Calculated properties

1. a-InGaZnO (In:Ga:Zn = 1:1:2), O atom (neighbours Ga at 1.79 Å (which has 3 O), Zn at 1.96 Å (4 O), Zn at 2.00 Å (4 O); 2.65 Å from the defect) at an O vacancy (charge +1; the missing O was bonded to 2 Ga and 1 Zn; nearest metals Ga at 1.6 Å, Ga at 2.0 Å, Zn at 2.3 Å, Zn at 3.5 Å and Ga at 3.6 Å): LAK on r2SCAN geometries (remark: not checked against measurements; a learned potential made the glass; this form is never the stable one in HSE06) ¹⁷O isotropic hyperfine coupling constant -37.4 MHz, ¹⁷O hyperfine principal value (smallest in magnitude) -24.0 MHz, oxygen-17 principal hyperfine parameter A of intermediate magnitude -24.6 MHz, ¹⁷O hyperfine coupling A_zz (largest-magnitude principal value) -63.5 MHz
2. a-InGaZnO4 (low density, 4.75 g/cc), O atom (neighbours Ga at 1.79 Å (which has 3 O), Zn at 1.87 Å (3 O), In at 2.18 Å (5 O); 3.29 Å from the defect) at an O vacancy (charge +1; the missing O was bonded to 2 In and 1 Ga; nearest metals In at 1.6 Å, Ga at 1.9 Å, Zn at 2.5 Å, In at 2.8 Å and Ga at 3.0 Å): LAK on r2SCAN geometries (remark: not checked against measurements; a learned potential made the glass; this form is never the stable one in HSE06) ¹⁷O isotropic hyperfine coupling constant -26.5 MHz, ¹⁷O hyperfine principal value (smallest in magnitude) -15.1 MHz, oxygen-17 principal hyperfine parameter A of intermediate magnitude -15.6 MHz, ¹⁷O hyperfine coupling A_zz (largest-magnitude principal value) -48.8 MHz
3. amorphous In-Ga-Zn oxide (In:Ga:Zn = 5:1:6), O atom (neighbours Zn at 1.97 Å (which has 4 O), In at 2.15 Å (6 O), In at 2.17 Å (6 O); H at 2.26 Å; 2.26 Å from the defect) at interstitial H (charge 0; as H on metal; nearest metals Zn at 1.7 Å, In at 2.5 Å, Zn at 3.1 Å, In at 3.1 Å and In at 3.3 Å): r2SCAN (remark: a learned potential made the glass; the structure isn't a minimum in HSE06; this form is never the stable one in HSE06) ¹⁷O isotropic hyperfine coupling constant -52.0 MHz, ¹⁷O hyperfine principal value (smallest in magnitude) -12.0 MHz, oxygen-17 principal hyperfine parameter A of intermediate magnitude -13.0 MHz, ¹⁷O hyperfine coupling A_zz (largest-magnitude principal value) -129 MHz
4. amorphous InGaO_x (In/Ga = 1/2), O atom (neighbours Ga at 1.86 Å (which has 4 O), Ga at 1.88 Å (5 O), In at 2.14 Å (5 O); 2.71 Å from the defect) at an O vacancy (charge +1; the missing O was bonded to 2 In and 1 Ga; nearest metals Ga at 1.7 Å, In at 2.0 Å, In at 2.3 Å, Ga at 3.4 Å and Ga at 3.4 Å): HSE06 on r2SCAN geometries (remark: not checked against measurements; a learned potential made the glass; this form is never the stable one in HSE06) ¹⁷O isotropic hyperfine coupling constant -57.8 MHz, ¹⁷O hyperfine principal value (smallest in magnitude) -50.2 MHz, oxygen-17 principal hyperfine parameter A of intermediate magnitude -50.5 MHz, ¹⁷O hyperfine coupling A_zz (largest-magnitude principal value) -72.7 MHz
5. amorphous In-Ga-Zn oxide (In:Ga:Zn = 1:3:2), O atom (neighbours Ga at 1.81 Å (which has 4 O), Ga at 1.82 Å (3 O), In at 2.20 Å (6 O); 2.49 Å from the defect) at an O vacancy (charge +1; the missing O was bonded to 1 In and 2 Ga; nearest metals Ga at 1.8 Å, Ga at 1.9 Å, In at 2.7 Å, Zn at 3.4 Å and In at 3.5 Å): LAK on r2SCAN geometries (remark: not checked against measurements; a learned potential made the glass; this form is never the stable one in HSE06) ¹⁷O isotropic hyperfine coupling constant -43.5 MHz, ¹⁷O hyperfine principal value (smallest in magnitude) -32.4 MHz, oxygen-17 principal hyperfine parameter A of intermediate magnitude -32.6 MHz, ¹⁷O hyperfine coupling A_zz (largest-magnitude principal value) -65.5 MHz
6. amorphous GaZnO_x (Ga/Zn = 1/1), O atom (neighbours Ga at 1.84 Å (which has 4 O), Ga at 1.87 Å (3 O), Zn at 2.03 Å (4 O); 3.14 Å from the defect) at an O vacancy holding one H (charge 0; as H on metal; the missing O was bonded to 2 Ga and 1 Zn; nearest metals Ga at 1.9 Å, Ga at 1.9 Å, Zn at 2.0 Å, Ga at 3.6 Å and Ga at 3.6 Å): LAK on r2SCAN geometries (remark: not checked against measurements; a learned potential made the glass; it may ionize in a larger cell; this form is never the stable one in HSE06) ¹⁷O isotropic hyperfine coupling constant -98.0 MHz, ¹⁷O hyperfine principal value (smallest in magnitude) -86.0 MHz, oxygen-17 principal hyperfine parameter A of intermediate magnitude -86.0 MHz, ¹⁷O hyperfine coupling A_zz (largest-magnitude principal value) -123 MHz
7. amorphous InZnO_x (In/Zn = 2/1), O atom (neighbours In at 2.07 Å (which has 3 O), In at 2.09 Å (4 O), In at 2.20 Å (6 O); 2.14 Å from the defect) at an O vacancy (charge +1; the missing O was bonded to 2 In and 2 Zn; nearest metals In at 1.8 Å, Zn at 2.3 Å, Zn at 2.6 Å, In at 2.6 Å and Zn at 3.3 Å): r2SCAN (remark: not checked against measurements; a learned potential made the glass; it may ionize in a larger cell; this form is never the stable one in HSE06) ¹⁷O isotropic hyperfine coupling constant -67.0 MHz, ¹⁷O hyperfine principal value (smallest in magnitude) -52.0 MHz, oxygen-17 principal hyperfine parameter A of intermediate magnitude -53.0 MHz, ¹⁷O hyperfine coupling A_zz (largest-magnitude principal value) -98.0 MHz
8. amorphous GaZnO_x (Ga/Zn = 2/1), O atom (neighbours Ga at 1.84 Å (which has 4 O), Ga at 1.87 Å (4 O), Ga at 2.13 Å (4 O); 4.8 Å from the defect) at an O vacancy holding one H (charge 0; as H on metal; the missing O was bonded to 3 Ga; nearest metals Ga at 1.5 Å, Ga at 2.0 Å, Ga at 2.7 Å, Zn at 2.8 Å and Zn at 3.4 Å): r2SCAN (remark: not checked against measurements; a learned potential made the glass; this form is never the stable one in HSE06) ¹⁷O isotropic hyperfine coupling constant -155 MHz, ¹⁷O hyperfine principal value (smallest in magnitude) -143 MHz, oxygen-17 principal hyperfine parameter A of intermediate magnitude -143 MHz, ¹⁷O hyperfine coupling A_zz (largest-magnitude principal value) -179 MHz
9. a-InGaZnO (In:Ga:Zn = 1:3:6), O atom (neighbours Ga at 1.88 Å (which has 4 O), Ga at 1.91 Å (4 O), Zn at 1.97 Å (3 O); 5.93 Å from the defect) at an O vacancy holding one H (charge 0; as H on metal; the missing O was bonded to 2 Ga and 2 Zn; nearest metals Zn at 1.8 Å, Zn at 2.2 Å, Ga at 2.7 Å, Ga at 3.1 Å and Ga at 3.4 Å): LAK on r2SCAN geometries (remark: not checked against measurements; a learned potential made the glass; this form is never the stable one in HSE06) ¹⁷O isotropic hyperfine coupling constant -95.0 MHz, ¹⁷O hyperfine principal value (smallest in magnitude) -85.0 MHz, oxygen-17 principal hyperfine parameter A of intermediate magnitude -85.0 MHz, ¹⁷O hyperfine coupling A_zz (largest-magnitude principal value) -116 MHz
10. Ga2O3 (amorphous), O atom (neighbours Ga at 1.83 Å (which has 3 O), Ga at 1.85 Å (4 O), Ga at 1.85 Å (4 O); 3.69 Å from the defect) at an O vacancy holding one H (charge 0; as H on metal; the missing O was bonded to 3 Ga; nearest metals Ga at 1.7 Å, Ga at 1.8 Å, Ga at 2.4 Å, Ga at 3.0 Å and Ga at 3.2 Å): HSE06 on r2SCAN geometries (remark: not checked against measurements; a learned potential made the glass; this form is never the stable one in HSE06) ¹⁷O isotropic hyperfine coupling constant -50.0 MHz, ¹⁷O hyperfine principal value (smallest in magnitude) -34.6 MHz, oxygen-17 principal hyperfine parameter A of intermediate magnitude -34.7 MHz, ¹⁷O hyperfine coupling A_zz (largest-magnitude principal value) -80.9 MHz
11. amorphous GaZnO_x (Ga/Zn = 1/2), O atom (neighbours Zn at 1.89 Å (which has 4 O), Zn at 1.92 Å (4 O), Zn at 1.95 Å (4 O); 2.45 Å from the defect) at an O vacancy (charge +1; the missing O was bonded to 2 Ga and 2 Zn; nearest metals Ga at 1.7 Å, Zn at 2.4 Å, Zn at 2.7 Å, Ga at 2.9 Å and Zn at 3.3 Å): r2SCAN (remark: not checked against measurements; a learned potential made the glass; it may ionize in a larger cell; this form is never the stable one in HSE06) ¹⁷O isotropic hyperfine coupling constant -45.0 MHz, ¹⁷O hyperfine principal value (smallest in magnitude) -35.1 MHz, oxygen-17 principal hyperfine parameter A of intermediate magnitude -35.2 MHz, ¹⁷O hyperfine coupling A_zz (largest-magnitude principal value) -64.7 MHz
12. a-InGaZnO (In:Ga:Zn = 3:1:2), O atom (neighbours Ga at 1.88 Å (which has 4 O), Zn at 1.96 Å (4 O), In at 2.22 Å (6 O), In at 2.33 Å (5 O); 4.13 Å from the defect) at an O vacancy holding one H (charge 0; as H on metal; the missing O was bonded to 2 In, 1 Ga and 1 Zn; nearest metals Zn at 1.9 Å, Ga at 2.0 Å, In at 2.1 Å, In at 2.2 Å and Ga at 3.7 Å): HSE06 on r2SCAN geometries (remark: not checked against measurements; a learned potential made the glass; it may ionize in a larger cell; this form is never the stable one in HSE06) ¹⁷O isotropic hyperfine coupling constant -56.5 MHz, ¹⁷O hyperfine principal value (smallest in magnitude) -49.3 MHz, oxygen-17 principal hyperfine parameter A of intermediate magnitude -49.4 MHz, ¹⁷O hyperfine coupling A_zz (largest-magnitude principal value) -70.9 MHz
13. amorphous Ga-Zn oxide (Ga:Zn = 5:1), O atom (neighbours Ga at 1.86 Å (which has 3 O), Ga at 1.96 Å (5 O), Ga at 2.05 Å (6 O), Ga at 2.19 Å (5 O); 2.83 Å from the defect) at an O vacancy (charge +1; the missing O was bonded to 3 Ga; nearest metals Ga at 1.8 Å, Ga at 2.0 Å, Ga at 2.3 Å, Ga at 3.2 Å and Ga at 3.7 Å): LAK on r2SCAN geometries (remark: not checked against measurements; a learned potential made the glass; this form is never the stable one in HSE06) ¹⁷O isotropic hyperfine coupling constant -64.7 MHz, ¹⁷O hyperfine principal value (smallest in magnitude) -55.3 MHz, oxygen-17 principal hyperfine parameter A of intermediate magnitude -55.4 MHz, ¹⁷O hyperfine coupling A_zz (largest-magnitude principal value) -83.5 MHz
14. a-InGaZnO (In:Ga:Zn = 1:4:1), O atom (neighbours Ga at 1.85 Å (which has 3 O), In at 2.14 Å (5 O), In at 2.19 Å (6 O); 3.09 Å from the defect) at an O vacancy (charge +1; the missing O was bonded to 3 Ga; nearest metals Ga at 1.6 Å, Ga at 1.8 Å, Ga at 2.4 Å, Ga at 3.6 Å and Ga at 3.7 Å): HSE06 on r2SCAN geometries (remark: not checked against measurements; a learned potential made the glass; this form is never the stable one in HSE06) ¹⁷O isotropic hyperfine coupling constant -43.0 MHz, ¹⁷O hyperfine principal value (smallest in magnitude) -31.4 MHz, oxygen-17 principal hyperfine parameter A of intermediate magnitude -31.7 MHz, ¹⁷O hyperfine coupling A_zz (largest-magnitude principal value) -65.8 MHz
15. In2O3 (amorphous), O atom (neighbours In at 2.16 Å (which has 5 O), In at 2.19 Å (5 O), In at 2.19 Å (3 O), In at 2.29 Å (5 O); 3.61 Å from the defect) at an O vacancy holding one H (charge 0; as H on metal; the missing O was bonded to 3 In; nearest metals In at 2.1 Å, In at 2.5 Å, In at 2.5 Å, In at 3.3 Å and In at 3.6 Å): LAK on r2SCAN geometries (remark: not checked against measurements; a learned potential made the glass; it may ionize in a larger cell; this form is never the stable one in HSE06) ¹⁷O isotropic hyperfine coupling constant -56.6 MHz, ¹⁷O hyperfine principal value (smallest in magnitude) -48.4 MHz, oxygen-17 principal hyperfine parameter A of intermediate magnitude -48.7 MHz, ¹⁷O hyperfine coupling A_zz (largest-magnitude principal value) -72.7 MHz
16. amorphous In-Ga-Zn oxide (In:Ga:Zn = 5:1:3), O atom (neighbours Zn at 1.96 Å (which has 3 O), In at 2.10 Å (6 O), Zn at 2.10 Å (5 O), In at 2.21 Å (5 O); 3.01 Å from the defect) at an O vacancy (charge +1; the missing O was bonded to 2 In and 2 Zn; nearest metals Zn at 1.7 Å, In at 2.1 Å, In at 2.2 Å, Zn at 2.9 Å and Zn at 3.4 Å): LAK on r2SCAN geometries (remark: not checked against measurements; a learned potential made the glass; the structure isn't a minimum in HSE06; it may ionize in a larger cell; this form is never the stable one in HSE06) ¹⁷O isotropic hyperfine coupling constant -42.0 MHz, ¹⁷O hyperfine principal value (smallest in magnitude) -34.5 MHz, oxygen-17 principal hyperfine parameter A of intermediate magnitude -34.7 MHz, ¹⁷O hyperfine coupling A_zz (largest-magnitude principal value) -56.8 MHz